First-principles data

BaMgAg2In2 in C2/m was studied in SOGGA, where its DOS within ~0.4 eV of EF equals 0.518 states/eV per atom.